intermetallic AuAg$_2$ in C2/m, -0.75% isotropic strain within the (001) plane; r2SCAN; DOS within ~0.2 eV of E$_F$: 0.243 states/eV per atom; total energy per atom referenced to zero strain: 0.826 meV per atom; mean biaxial stress (tension positive): -1.035 GPa
B2 IrAl in Pm$\bar{3}$m; LDA; DOS within ~0.2 eV of E$_F$: 0.256 states/eV per atom; average Fermi velocity: 3.806 10⁵ m/s
La2PtAuZn4 in Amm2; PBEsol; DOS within ~0.2 eV of E$_F$: 0.572 states/eV per atom; Hill shear modulus: 30.32 GPa; aggregate Young's modulus Y (VRH): 81.74 GPa; Hill-averaged Poisson ratio: 0.348; aggregate compressional wave velocity V$_P$: 3.621 km s⁻¹; polycrystalline shear wave velocity: 1.749 km s⁻¹
intermetallic TiW in P4/nmm; rSCAN; DOS within ~0.2 eV of E$_F$: 1.348 states/eV per atom; average Fermi velocity: 3.307 10⁵ m/s
Ca2YS3 in P-3m1, -3% uniaxial strain along [0001]; LDA; DOS within ~0.2 eV of E$_F$: 0.214 states/eV per atom; total energy per atom referenced to zero strain: 5.843 meV per atom; uniaxial stress (tension positive): -2.930 GPa
RhPt3Zn4 in P4/mmm; PBEsol; DOS within ~0.2 eV of E$_F$: 0.214 states/eV per atom
intermetallic ScZr$_3$ in P$\bar{6}$m2; r²SCAN+SOC; DOS within ~0.2 eV of E$_F$: 1.021 states/eV per atom; average Fermi velocity: 2.432 10⁵ m/s
intermetallic MgIr$_2$Sn$_2$ in P$\bar{3}$m1; vdW-DF2; DOS within ~0.2 eV of E$_F$: 0.588 states/eV per atom
intermetallic Sc$_3$Sn in P6$_3$/mmc; r2SCAN; DOS within ~0.2 eV of E$_F$: 1.651 states/eV per atom
intermetallic Ca$_2$Au$_3$ in P$\bar{3}$m1; PBEsol; DOS within ~0.2 eV of E$_F$: 0.343 states/eV per atom; Hill shear modulus: 9.71 GPa; aggregate Young's modulus Y (VRH): 27.46 GPa; C11: 69.10 GPa; C12: 55.15 GPa; C13: 34.36 GPa
tantalum tungsten sulfide TaW$_2$S$_4$ in C2/m; r2SCAN; DOS within ~0.2 eV of E$_F$: 0.340 states/eV per atom
BaGaSi in P-6m2; PBEsol; DOS within ~0.2 eV of E$_F$: 0.496 states/eV per atom; average Fermi velocity: 4.641 10⁵ m/s; Drude ħω_p (rms average over x, y and z): 3.552 eV; ħω_p,ab: 4.026 eV; c-axis Drude plasma frequency: 2.332 eV; direction-averaged resistivity scaling figure of merit (ρ$_{0λ}$): 20.80 10⁻¹⁶ Ω m²
intermetallic Y$_2$HfGa$_5$ in I4mm; optB88-vdW; DOS within ~0.2 eV of E$_F$: 0.485 states/eV per atom
NiAs-type AlAs in P63/mmc; vdW-DF3-opt1; DOS within ~0.2 eV of E$_F$: 0.212 states/eV per atom; average Fermi velocity: 6.111 10⁵ m/s
intermetallic MgYScPd$_2$ in I$\bar{4}$m2; r2SCAN; DOS within ~0.2 eV of E$_F$: 0.780 states/eV per atom
calcium zinc silicide CaZnSi in Imma; LDA; DOS within ~0.2 eV of E$_F$: 0.342 states/eV per atom
intermetallic Ca$_4$AuGa in P4/mmm; LDA+SOC; DOS within ~0.2 eV of E$_F$: 0.704 states/eV per atom
intermetallic Mo$_2$NiRh in Pmm2; mBEEF; DOS within ~0.2 eV of E$_F$: 0.727 states/eV per atom; average Fermi velocity: 4.140 10⁵ m/s
Mo2Ru3Al in P4/mmm; r2SCAN; DOS within ~0.2 eV of E$_F$: 0.864 states/eV per atom; Drude ħω_p (rms average over x, y and z): 6.566 eV; ħω_p,ab: 7.379 eV; c-axis Drude plasma frequency: 4.522 eV; direction-averaged resistivity scaling figure of merit (ρ$_{0λ}$): 6.498 10⁻¹⁶ Ω m²; ρ$_{0λ}$ within the basal plane: 5.120 10⁻¹⁶ Ω m²
intermetallic TiNbAl$_6$ in Cmmm; r²SCAN-L; DOS within ~0.2 eV of E$_F$: 0.316 states/eV per atom
intermetallic Mg$_2$NiAu in Fm$\bar{3}$m; LDA; DOS within ~0.2 eV of E$_F$: 0.400 states/eV per atom; average Fermi velocity: 8.492 10⁵ m/s
GeMo$_3$C$_3$Sn in Amm2; r2SCAN; DOS within ~0.2 eV of E$_F$: 0.331 states/eV per atom
Sc4P3Se in Pm-3m; SCAN+rVV10; DOS within ~0.2 eV of E$_F$: 0.198 states/eV per atom
intermetallic TaTiWMo in P4mm; HSE06; DOS within ~0.2 eV of E$_F$: 1.040 states/eV per atom; average Fermi velocity: 5.444 10⁵ m/s